Within r2SCAN+rVV10, Mo(110) precovered with 0.5 ML O in threefold hollow sites (2×1), with 7.2 F/nm² then adsorbed (1.12 nm^2 surface supercell) (remark: a rebuilt layer, which a real surface needn't reach; from a provisional projection) is found to have a mean F-Mo ICOHP (added F bonded to 3 Mo) of -1.95 eV and a mean F-Mo bond order ICOBI (added F bonded to 3 Mo) of 0.21.